Calculations on FeSb (iron monoantimonide) (P63/mmc) (treated as non-magnetic) with DFT (PBE) yield an average DOS within approximately ±0.4 eV of the Fermi level of 1.359 states/eV per atom and a total energy with respect to the ferromagnetically initialised solution of 142.3 meV per Fe atom.
Calculations on ZrNi4As2 (P42/mnm) (+2% biaxial strain in the (001) plane, other dimensions held) with DFT (PBEsol) yield an average DOS within approximately ±0.4 eV of the Fermi level of 0.765 states/eV per atom, an E_strained − E_unstrained of 12.37 meV per atom and an average in-plane stress (tensile positive) of 7.412 GPa.
With DFT (PBE), we obtain for orthorhombic copper monoselenide an average DOS within approximately ±0.4 eV of the Fermi level of 0.358 states/eV per atom.
With r2SCAN meta-GGA, we obtain for HfN6Ti2Zr3 (Amm2) ((001)-plane biaxial strain: +3%) an average DOS within approximately ±0.4 eV of the Fermi level of 0.388 states/eV per atom, an E_strained − E_unstrained of 35.07 meV per atom and an average in-plane stress (tensile positive) of 15.90 GPa.
With rev-vdW-DF2, we obtain for ordered Si3.5Ge0.5C3 (R3m) an average DOS within approximately ±0.4 eV of the Fermi level of 0.133 states/eV per atom.
Calculations on VO2 (I4/m) (no spin) with DFT (PBE) (remark: doubtful: the average over energy may be far from the value at the Fermi level itself, and can even change the other way) yield an average DOS within approximately ±0.4 eV of the Fermi level of 0.957 states/eV per atom.
Calculations on HfO4W (Pc) (+3% [001] uniaxial strain) with r2SCAN meta-GGA yield an average DOS within approximately ±0.4 eV of the Fermi level of 0.338 states/eV per atom.
With DFT (PBE), we obtain for STe2V2 (P3m1) (remark: doubtful) an average DOS within approximately ±0.4 eV of the Fermi level of 0.697 states/eV per atom.
Calculations on HfN6NbZr4 (Cm) with BLYP yield an average DOS within approximately ±0.4 eV of the Fermi level of 0.378 states/eV per atom.
Calculations on θ-Al2Cu (I4/mcm) with optB86b-vdW yield an average DOS within approximately ±0.4 eV of the Fermi level of 0.346 states/eV per atom.
Calculations on B7N4P3 (R3m) (biaxially strained by +1.5% in the (0001) plane, cell otherwise fixed) with DFT (PBE) yield an average DOS within approximately ±0.4 eV of the Fermi level of 0.029 states/eV per atom.
With DFT (PBEsol), we obtain for Co2Ge2NiPtSi2 (P4mm) (remark: doubtful) an average DOS within approximately ±0.4 eV of the Fermi level of 0.511 states/eV per atom and an electron spin polarization in an energy window around EF of -5.51 %.
Calculations on CuMg2 (Fddd) (+2% [010] uniaxial strain, lateral dimensions fixed) with r2SCAN meta-GGA yield an average DOS within approximately ±0.4 eV of the Fermi level of 0.322 states/eV per atom, an E_strained − E_unstrained of 2.305 meV per atom and a uniaxial stress (+ tensile, − compressive) of 2.229 GPa.
With WC, we obtain for MoSi8VW2 (P2/m) ((010)-plane biaxial strain: +1%) an average DOS within approximately ±0.4 eV of the Fermi level of 0.252 states/eV per atom.
With r2SCAN meta-GGA, we obtain for Fe6Ge3LuSi3 (P-6m2) (FM) an average DOS within approximately ±0.4 eV of the Fermi level of 0.444 states/eV per atom, an electron spin polarization in an energy window around EF of -21.08 % and a largest single-site spin moment (m_max) of 2.169 μ_B.
Calculations on GeNi3PdSi (Pmma) with r2SCAN meta-GGA yield an average DOS within approximately ±0.4 eV of the Fermi level of 0.532 states/eV per atom.
With optB88-vdW, we obtain for B5P6Sb (Amm2) an average DOS within approximately ±0.4 eV of the Fermi level of 0.296 states/eV per atom.
With PBE+D3(BJ), we obtain for P (phosphorus) (Cmce) an average DOS within approximately ±0.4 eV of the Fermi level of 0.076 states/eV per atom.
Calculations on Co4NiSi10 (R-3m) ((10-10)-plane biaxial strain: +1.6%) with r2SCAN meta-GGA yield an average DOS within approximately ±0.4 eV of the Fermi level of 0.269 states/eV per atom, an E_strained − E_unstrained of 6.280 meV per atom and an average in-plane stress (tensile positive) of 4.887 GPa.
Calculations on Co2Pd3Si10 (I4/mmm) with vdW-DF yield an average DOS within approximately ±0.4 eV of the Fermi level of 0.342 states/eV per atom.
Calculations on ordered Si0.5Ge0.25Sn0.25 (Cm) ((001)-plane biaxial strain: -0.5%) with DFT (PBE) yield an average DOS within approximately ±0.4 eV of the Fermi level of 0.089 states/eV per atom, an E_strained − E_unstrained of 0.607 meV per atom and an average in-plane stress (tensile positive) of -0.754 GPa.
With DFT (PBE), we obtain for RhGe (Pnma) an average DOS within approximately ±0.4 eV of the Fermi level of 0.455 states/eV per atom.
Calculations on AlC4SiZr6 (P-6m2) with WC yield an average DOS within approximately ±0.4 eV of the Fermi level of 0.295 states/eV per atom.
Calculations on B2NP (P3m1) (at 6 GPa) with PBEsol+D3(BJ) yield an average DOS within approximately ±0.4 eV of the Fermi level of 0.236 states/eV per atom.